Computed values

bare GaN(10-10), Si atom (in H4Si2; bonded to 2 H and Si, and to N of the surface; one of 2 alike) of reacted Si2H6 (split into H4Si2 (on N) and 2 × H (on Ga)), coverage 1.01 per nm²
functional: r²SCAN ΔSCF on r²SCAN+rVV10 geometries
remark: its lab check passed, but had no case like this; other products may be lower
binding energy E$_b$ of the silicon 2p3/2 level with respect to the vacuum level of the surface without adsorbates (calibrated to one measured line): 106.04 eV